Calculated properties

When the (101) surface of D1a Ni₄Mo (film thickness 11.9 Å) is calculated with DFT-PBEsol, the density of states within about 0.2 eV of the Fermi level is 1.026 states/eV per atom. When the (101̄0) surface of hexagonal NiTiSc (space group P6̄2m) (film thickness 14.5 Å) is calculated with DFT (LDA), the density of states within about 0.2 eV of the Fermi level is 1.033 states/eV per atom. When the (010) surface of orthorhombic RhMo₂Ta₃ (space group Cmmm) (film thickness 6.7 Å) is calculated with DFT-r2SCAN, the density of states within about 0.2 eV of the Fermi level is 0.951 states/eV per atom. When hexagonal In₆CuSb₂ (space group P6̄2m) is calculated with DFT-r2SCAN, the density of states within about 0.2 eV of the Fermi level is 0.448 states/eV per atom.